Simulation summary

- WMo3S4Te4 (Pm, monoclinic): DFT (r2SCAN) (remark: doubtful: it includes the strain energy of another functional's geometry) enthalpy of formation -0.45 eV per atom